| Crystal | System | Functional | Remark | 0 K thermochemical limit for the reaction [eV] |
|---|---|---|---|---|
| gas-phase dissociative electron attachment e⁻ + Si(OH)3(OMe) → Si(OH)3⁻ + OCH3 | - | PBE0-D3(BJ)//ωB97X-D3(BJ) | not checked against measurements | 3.80 |
| dissociative attachment process e + InH(NH₂) → H⁻ + In(NH₂) in the gas phase | - | r²SCAN-D4//ωB97X-D3(BJ) | not checked against measurements | 0.50 |
| gas-phase ion-pair formation e⁻ + Sb(vinyl)Cl2 → SbCl2⁻ + C2H3⁺ + e⁻ | - | r²SCAN-D4//ωB97X-D3(BJ) | not checked against measurements; a ground state's spin is unsure | 9.62 |
| dissociative attachment process e + HO₂ → O⁻ + OH in the gas phase | parent molecule: hydroperoxyl radical | ωB97M-V//ωB97X-D3(BJ) | not checked against measurements | 1.40 |
| gas-phase ion-pair process e⁻ + ZnCl(OH) → ZnCl⁺ + OH⁻ + e⁻ | - | ωB97M-V//ωB97X-D3(BJ) | not checked against measurements | 11.29 |
| reaction CH₂=CHCN(g) + e⁻ → CH₂CCN⁺(g) + H⁻(g) + e⁻ | parent molecule: acrylonitrile | CCSD(T)//ωB97X-D3(BJ) | not checked against measurements | 13.11 |
| gas-phase dissociative electron attachment e⁻ + SiCl3(NHMe) → SiCl2(NHMe) + Cl⁻ | - | ωB97M-V//ωB97X-D3(BJ) | not checked against measurements | 1.25 |
| dissociative electron attachment to gas-phase Rh(CO)₃(NO) producing Rh(CO)₂(NO)⁻ and CO | - | PBE0-D3(BJ)//ωB97X-D3(BJ) | not checked against measurements; the double hybrid and the other functionals disagree | -0.97 |
| electron-impact cracking of AlHF₂ gas to AlHF⁺ + F + 2e⁻ | - | B2GP-PLYP-D3(BJ)//ωB97X-D3(BJ) | not checked against measurements | 14.46 |
| gas-phase dissociative electron attachment e⁻ + ZnMe(tBu) → ZnMe + tBu⁻ | - | PBE0-D3(BJ)//ωB97X-D3(BJ) | not checked against measurements | 2.61 |
| the gas-phase dissociative ionization e⁻ + Ir(CO)(NH3) → Ir(CO) + NH3⁺ + 2 e⁻ | - | r²SCAN-D4//ωB97X-D3(BJ) | not checked against measurements | 11.73 |
| electron-impact cracking of InCl(NH₂) gas to In(NH₂)⁺ + Cl + 2e⁻ | - | r²SCAN-D4//ωB97X-D3(BJ) | not checked against measurements | 10.33 |
| Si⁻ + Cl channel of DEA to gaseous SiCl | - | CCSD(T)//ωB97X-D3(BJ) | not checked against measurements | 2.92 |
| dissociative ionization of gaseous WSF into WF + S⁺ + 2 e⁻ by electron impact | - | B2GP-PLYP-D3(BJ)//ωB97X-D3(BJ) | not checked against measurements | 16.10 |
| dissociative ionization of gaseous SnF(NH₂) into Sn(NH₂) + F⁺ + 2 e⁻ by electron impact | - | r²SCAN-D4//ωB97X-D3(BJ) | not checked against measurements | 22.77 |
| reaction HfClBr(g) + e⁻ → HfBr⁺(g) + Cl⁻(g) + e⁻ | - | CCSD(T)//ωB97X-D3(BJ) | not checked against measurements | 8.68 |
| gas-phase dissociative ionization e⁻ + PH2(NEtMe) → PH(NEtMe) + H⁺ + 2 e⁻ | - | ωB97M-V//ωB97X-D3(BJ) | not checked against measurements | 16.59 |
| the gas-phase dissociative electron attachment e⁻ + Sn(acac) → Sn + acac⁻ | acac: acetylacetonato | B2GP-PLYP-D3(BJ)//ωB97X-D3(BJ) | not checked against measurements; an atom's spin-orbit lowering may be too small | 0.91 |
| gas-phase ion-pair formation e⁻ + SiHMe2 → SiMe2⁺ + H⁻ + e⁻ | - | r²SCAN-D4//ωB97X-D3(BJ) | not checked against measurements | 9.85 |
| gas-phase dissociative electron attachment e⁻ + RuCp(CO)2 → RuCp(CO)⁻ + CO | - | PBE0-D3(BJ)//ωB97X-D3(BJ) | not checked against measurements | 1.24 |
| gas-phase ion-pair process e⁻ + Mo(CO)₅(PF₃) → Mo(CO)₅⁺ + PF₃⁻ + e⁻ | - | PBE0-D3(BJ)//ωB97X-D3(BJ) | not checked against measurements | 10.16 |
| gas-phase ion-pair formation e⁻ + AlF3(PMe3) → AlF2(PMe3)⁺ + F⁻ + e⁻ | - | r²SCAN-D4//ωB97X-D3(BJ) | not checked against measurements | 9.34 |
| dissociative attachment process e + MoF₂Cl₃ → Cl⁻ + MoF₂Cl₂ in the gas phase | - | ωB97M-V//ωB97X-D3(BJ) | not checked against measurements | -1.43 |
| gas-phase dissociative ionization e⁻ + BMe(NEtMe) → B(NEtMe)⁺ + CH3 + 2 e⁻ | - | PBE0-D3(BJ)//ωB97X-D3(BJ) | not checked against measurements | 10.87 |